{"compound": "cubic OsNbLiSi", "space_group": "F-43m, No. 216", "method": "r²SCAN", "cell length a [Å]": 6.046, "density [g/cm³]": 9.561, "mean nearest-neighbour (NN) spacing [Å]": 2.618}
{"compound": "trigonal Cu8Ni3Co", "space_group": "P-3m1, No. 164", "method": "PBEsol+DMFT", "max. long-lived d moment (PM state) [Bohr magnetons]": 1.209, "largest instantaneous d-shell moment m_inst [Bohr magnetons]": 1.697, "effective mass enhancement": 2.561}
{"compound": "tetragonal ordered MgSe0.25Te0.75", "space_group": "P-4m2, No. 115", "method": "GGA-PBEsol", "remark": "doubtful: two programs disagree under PBEsol", "atomic volume [Å³/atom]": 31.4}
{"compound": "TaFeNiAl", "space_group": "F-43m", "method": "revTPSS", "net magnetic moment μ [μ_B/atom]": 0.45}